compound  space group  case  theory  remark  theoretical band-gap energy [eV]  experimental value
SnAu2F8  P-1  -  PBEsol+D3(BJ)  -  1.38  -
I<sub>2</sub>Br  C2  -  DD-r2SCANH  doubtful: differences from other cells or methods may come from unequal k-meshes, smearings or other settings  2.17  -
ordered Nb<sub>2</sub>W<sub>2.5</sub>Mo<sub>0.5</sub>  P4/mmm  -  optB88-vdW  -  0.00  -
Zn9Te2SeC9  P-62m  -  r2SCAN meta-GGA  -  0.00  -
SrWPO<sub>2</sub>  P4/mmm  at 4 GPa  HSE06 hybrid DFT  -  0.00  -
Mn<sub>3</sub>FePd<sub>2</sub>Ni<sub>6</sub>  Pmm2  -  PBEsol+DMFT  -  0.00  -
Pt3Si  C2/m  -3% biaxial strain in the (100) plane  DFT (PBEsol)  -  0.00  -
C<sub>8</sub>H<sub>14</sub>O<sub>6</sub>Se<sub>2</sub>  P-1  -  HSE06+D3  -  5.97  -
Ta<sub>2</sub>As<sub>2</sub>SO  P-1  -  BEEF-vdW  -  0.00  -
calcite-type InBO3  R-3c  +1% uniaxial strain along [1-100]  HSE06@PBE  -  4.58  unstrained InBO3 (calcite type, R-3c): band gap = 5.3 eV (powder)
Y<sub>3</sub>Ru<sub>2</sub>Zn<sub>4</sub>  C2/m  +1% biaxial strain in the (001) plane  DFT (PBEsol)  -  0.00  -
ordered PbGeS<sub>0.5</sub>Se<sub>1.5</sub>  I4/mmm  at 4 GPa  r2SCAN meta-GGA  -  0.00  -
Hf3Ga2  P4/mbm  +2% biaxial strain in the (001) plane  WC  -  0.00  -
TaTiN  P4/nmm  -  HSE12  -  0.00  -
WMo<sub>2</sub>CrC<sub>4</sub>  Pmm2  Pmm2 order with 67% unlike pairs  DFT (PBEsol)  -  0.00  -
Pb<sub>2</sub>TiSnO<sub>6</sub>  Fm-3m  -  HSEsol  -  3.68  -